First-principles data

At the r²SCAN level, a pair made of a vanadium substitutional on Si and a F substitutional on C in 4H-carborundum [P6<sub>3</sub>mc] (4H polytype, charge +2, C1 symmetry, atom: the defect's F, with 2 Si and 1 V as neighbours) shows a highest single-atom vibrational wavenumber with all other atoms frozen of 385 1/cm, a single-atom vibrational frequency along the axis of intermediate stiffness with all other atoms frozen of 237 1/cm and an Einstein-oscillator wavenumber ν̃_E for one atom vibrating along its axis of smallest force constant in an otherwise rigid lattice of 197 1/cm.
At the r²SCAN+rVV10 level, the reaction Si-N + CH3OH → Si-OCH3 + H-N of one molecule with one Si-N bond in amorphous Si<sub>28</sub>B<sub>24</sub>N<sub>54</sub>C<sub>8</sub>H<sub>10</sub> cell representing SiBCN with 8 at.% H (lowest obtained in a survey of bonds of the same type) (remark: this method missed its lab check on reaction energies; the glass is a bond-switching model; this glass's gap and easiest reactions may be those of defects) shows a product-state energy with the free molecule plus empty glass as the zero of energy (negative = more stable) of -2.26 eV.
At the r²SCAN level, Hf located at the Σ5 (001) twist grain boundary of fcc Cu (area per solute atom of 0.64 nm²) (remark: not checked against measurements; may depend strongly on the coverage) shows a surface segregation energy from a substitutional site in bulk Cu, solute at its most stable site on either fracture surface (negative if bound) of -0.16 eV.
According to ωB97M-V/C-PCM//B3LYP-D4, the breaking of the Al-P bond in a cluster model of AlP, Al(OH)<sub>2</sub>(H<sub>2</sub>O)-PH<sub>2</sub>, on reaction with HCl in the aqueous phase (3 additional H2O treated explicitly, pre-associated etchant at 1 mol dm⁻³, initial addition of the new group to the metal as an alternative to the lowest route found) (remark: this method missed its lab check; the metal has fewer neighbors than in many solids, so may react far more easily than its film; the metal may hold too few waters; ωB97M-V's barriers on metals are below measured ones) has an overall free-energy barrier ΔG‡ (25 °C, largest climb from the reactants or any earlier minimum) of 49.3 kJ mol⁻¹.
At the ωB97M-V/SMD//B3LYP-D4 level, the reaction of the OH⁻ anion with Cd(OH)(H<sub>2</sub>O)<sub>2</sub>–SeH (model compound for CdSe) that cleaves the Cd–Se linkage in water (3 extra explicit H2O, [etchant] = 1 M, hydrolysis pathway) (remark: this method missed its lab check; the metal has fewer neighbors than in many solids, so may react far more easily than its film; the metal may hold too few waters; ωB97M-V's barriers on metals are below measured ones) shows an overall free-energy barrier ΔG‡ (25 °C, largest climb from the reactants or any earlier minimum) of 57.8 kJ mol⁻¹ and a lg(k/s⁻¹) per bond from Eyring theory at 25 °C and c(etchant) = 1 mol/L of 2.7.
According to ωB97M-V//ωB97X-D3(BJ), the gas-phase dissociative ionization e⁻ + SbH2(OtBu) → SbH2⁺ + OtBu + 2 e⁻ (remark: not checked against measurements) has a minimum energy thermochemically required for the reaction at 0 K of 11.33 eV.
At the HSE06 on r²SCAN geometries level, a Ga atom (bonded to 4 O; 3.27 Å from the defect) at an O vacancy (charge 0; the missing O was bonded to 3 Ga; nearest metals Ga at 1.6 Å, Ga at 2.5 Å, Zn at 2.6 Å, Ga at 2.6 Å and Ga at 3.3 Å) in amorphous indium gallium zinc oxide with an atomic ratio of In:Ga:Zn = 1:3:2 (remark: such values missed their lab check; a learned potential made the glass) shows a C_Q(⁷¹Ga) of -23.7 MHz.
According to r²SCAN, the H<sub>i</sub>–Ti<sub>Hf</sub> complex in ordered Hf<sub>0.5</sub>Zr<sub>0.5</sub>O<sub>2</sub> [Pc] (polar orthorhombic phase, Hf and Zr in alternate (001) planes, charge 0, C1 symmetry, local vibrational mode: the 3rd highest of 3, a bend or wag of H across its bond to O) (remark: may lie within the host's longitudinal optical band) has a harmonic wavenumber ν̃ of 796 1/cm and a harmonic LVM frequency with one ¹⁶O located 0.97 Å from the defect H replaced by ¹⁸O of 793 1/cm.
At the r²SCAN+rVV10 level, polar orthorhombic (Pca21) HfO2 with Al on 3.12% of the cation sites and H on 1.56% of the anion sites (stress-free, one quasi-random Hf31AlO63H cell, uniform polarization reversal through the tetragonal structure) (remark: the tetragonal structure is distorted) shows a V<sub>TS</sub> per cation of 33.20 Å3 and a calculated energy gap (at the transition state) of 5.01 eV.
At the ωB97X-D3(BJ) level, the post-reactive complex in the gas-phase reaction of MoH<sub>3</sub>Cl<sub>2</sub> with H<sub>2</sub> to give MoH<sub>4</sub>Cl and HCl (doublet state) shows a r(Mo–Cl) of the scissile bond of 2.64 Å, a Mayer bond order for the molybdenum–chlorine bond that undergoes cleavage in the reaction of 0.38, a scissile H–H bond distance of 2.45 Å, a Mayer bond order of the hydrogen–hydrogen bond that breaks during the reaction of 0.00, a d(Mo–H) for the bond formed by the reaction of 1.68 Å and a MBO of the Mo–H bond that forms in the reaction of 0.97.
According to r²SCAN, Os solute in tantalum(III) nitride [P-6m2] (Δμ<sub>i</sub> ≤ 0 and vacancy E<sub>f</sub> ≥ 0 as the only bounds on the rich limits, no limits from other compounds) (remark: not checked against measurements) has an activation energy for interstitial diffusion at equilibrium under Ta-rich conditions, referenced to the most stable site of 9.96 eV and an activation energy for interstitial diffusion at equilibrium under N-rich conditions, referenced to the most stable site of 12.62 eV.
According to HSE06 + one-dimensional multiphonon theory, the Lu<sub>Hf</sub>–In<sub>Hf</sub> complex in monoclinic hafnium(IV) oxide [P2<sub>1</sub>/c] (total spin moment of 0 μB in the 0 charge state and 1 μB in the -1 charge state) (remark: one charge is never the lowest (negative U); the carrier changes its orbital on the way; one vibration describes it poorly; the host also self-traps holes; other routes probably dominate; such values missed their lab check badly, and real capture can be far faster) has a direct MPE hole capture cross section at 300 K (initial charge -1) of 1.8e-19 cm², a direct MPE hole capture cross section at 150 K (initial charge -1) of 1.5e-24 cm², a direct MPE hole capture cross section at 450 K (initial charge -1) of 1.3e-17 cm², a direct multiphonon hole capture coefficient at 300 K for the defect in charge state -1 of 1.2e-12 cm³/s and an activation energy of the hole capture cross section near 300 K for charge state -1 of 0.33 eV.
According to PBEsol + harmonic transition-state theory on rescaled r²SCAN geometries and vibrations, Br<sub>i</sub> diffusion in dititanium nitride [P4<sub>2</sub>/mnm] (parallel to [001], where diffusion is fastest, HBr and H<sub>2</sub> partial pressures of 1 bar each, dilute-solution approximation, ignoring compound formation) (remark: not checked against measurements; the small cell strains the saddle, raising its energy; one saddle of the network is mostly a move of host atoms, with an assumed prefactor; rough, as the barrier is comparable to kT) has a log10 P (permeability in atoms/m/s, T = 100 °C) of -40.2, a log10 P (permeability in atoms/m/s, T = 400 °C) of -15.0 and a log10 P (permeability in atoms/m/s, T = 800 °C) of -3.3.
According to rev-vdW-DF2, CH<sub>3</sub>I adsorbed on the Si-terminated HfSi(210) surface (b < c < a) (remark: this method missed its lab check on binding energies) has a free energy of adsorption with harmonic vibrational contributions at 200 °C and 10 Pa of 0.14 eV, a free energy of adsorption with harmonic vibrational contributions at 300 °C and 10 Pa of 0.36 eV and a free energy of adsorption with harmonic vibrational contributions at 400 °C and 10 Pa of 0.58 eV.
According to r²SCAN+rVV10, the reaction Si-O + H2O → Si-OH + H-O of one molecule with one Si-O bond in glassy TiSi<sub>2</sub>O<sub>6</sub> (attack at Si 4-fold coordinated by O, leaving O linked to 1 Si and 1 Ti with a 140° bond angle, one 1.64 Å bond chosen for low product energy) (remark: a learned potential made the glass) has a zero-point energy (ZPE) contribution to the transition state energy, referenced to the isolated molecule and the empty glass of 0.07 eV and a ZPE-corrected minus uncorrected reaction energy (both measured from the free gas and the empty glass) of 0.08 eV.
According to rev-vdW-DF2, an adlayer of CuCp on Al/Cu-terminated θ-CuAl2(101) (slab cell with a surface area of 1.88 nm²) (remark: not checked against measurements; at best metastable in rev-vdW-DF2) has an adsorbate formation energy averaged over the layer, 1.6 nm⁻², with chemical potentials set by Cu(s), CH<sub>4</sub>(g) and H<sub>2</sub>(g) of 5.23 eV, an adsorbate formation energy averaged over the layer, 2.1 nm⁻², with chemical potentials set by Cu(s), CH<sub>4</sub>(g) and H<sub>2</sub>(g) of 5.27 eV and an adsorbate formation energy averaged over the layer, 3.7 nm⁻², with chemical potentials set by Cu(s), CH<sub>4</sub>(g) and H<sub>2</sub>(g) of 5.49 eV.
At the r²SCAN+rVV10 level, HBr-adsorbed a-Al<sub>2</sub>O<sub>3</sub> (2.7 HBr/nm², initially bare surface) (1.11 nm² slab cell) (remark: a rebuilt layer, which a real surface needn't reach; one patch of a glass that a learned potential made) shows a highest occupied state of the slab's upper half relative to the vacuum level of -7.50 eV and a LUMO level of the upper half of the slab relative to vacuum of -2.99 eV.
At the r²SCAN ΔSCF on r²SCAN+rVV10 geometries level, a C atom (bonded to H and 2 O) of intact adsorbed HCOOH on pristine platinum (111) substrate (areal coverage of 0.94 per square nanometer) (remark: not checked against measurements) shows a work-function-corrected C 1s binding-energy shift (φ of the adsorbate-free surface added) relative to C coordinated by H and 2 O in the free HCOOH molecule of -2.34 eV, an initial-state part of the C 1s shift (relative to C bonded to H and 2 O in gaseous HCOOH, after adding the adsorbate-free surface's work function) of 1.63 eV and a final-state (screening) part of the C 1s shift (relative to C bonded to H and 2 O in gaseous HCOOH, after adding the adsorbate-free surface's work function) of -3.97 eV.
According to PW6B95-D3(BJ)//ωB97X-D3(BJ), an intermediate of the gas-phase protolysis Ti(CH3)2Cp2 + HI → Ti(CH3)2CpI + CpH (singlet spin state, no reacting bonds other than Ti–C (old) and H–C (new)) (remark: not checked against measurements) has a ΔH_298 with respect to the isolated reactants of 96.9 kJ mol⁻¹.
According to RPBE//rev-vdW-DF2, the reaction Al(iPr-amd)(CH3)2* → Al(CH3)2* + iPr-amd* on Al/Cu-terminated η2-CuAl(001) (axes b < c < a) (iPr-amd: N,N'-diisopropylacetamidinate) (remark: this method puts whole depositions too far uphill) has a ΔE<sub>rxn</sub> (species adsorbed separately) of -0.99 eV.
At the HSE06 level, the V<sub>Si</sub>–P<sub>Si</sub> complex in zirconium(IV) silicate [I4<sub>1</sub>/amd] (charge 0, spin 1/2, about Cs symmetry, nucleus: O with 1 O at 1.30 Å and 2 Zr at 2.15 to 2.85 Å, with the most spin, mean of 2 alike) shows an integrated p spin density inside the atomic PAW sphere of 0.412 electrons.
According to LDA, monolayer ZrSSe on monolayer PtSe<sub>2</sub>, Se-Zr-S from the bottom, in AbC BcA stacking (stacking order: bottom → top, anions: uppercase, in-plane lattices: strained to match) (remark: not checked against measurements) has a ΔE<sub>stack</sub> vs. AbC AbC of 55.01 meV per unit cell, a vdW gap d<sub>vdW</sub> (atomic plane to atomic plane) of 2.971 Å, a change in electrostatic potential from the bottom vacuum to the top vacuum of 12.7 mV, an interlayer shear phonon frequency with the layers treated as rigid of 11.9 1/cm and an interlayer breathing mode of rigid layers of 32.3 1/cm.
According to r²SCAN, a W_Ru substitutional defect at the Σ9 (221)[1-10] symmetric tilt GB in RuAl (CsCl type) (Ru substitutional site, 1.3 Å off the boundary plane, 1 solute/0.80 nm²) (remark: not checked against measurements) has a segregation energy relative to a substitutional site in bulk RuAl (negative = favorable segregation) of -0.95 eV.
According to optB88-vdW//rev-vdW-DF2, the reaction Co(CH2CHCH2)(CO)3* → Co(CH2CHCH2)(CO)2* + CO* on Co/Si-terminated CoSi(100) precovered with 6.4 Cl per nm² (1.56 nm² cell) (remark: the same calculation in rev-vdW-DF2 missed its lab check on clean surfaces' barriers; the barrier may be too high, as the path starts above the reactants' lowest state; the saddle has no imaginary mode on a rigid slab; the surface itself rearranges; the layer rearranges into a higher form than its reference, and a lower one may exist) has a transition-state level on the energy profile, with the gas-phase reactant as zero of 0.30 eV.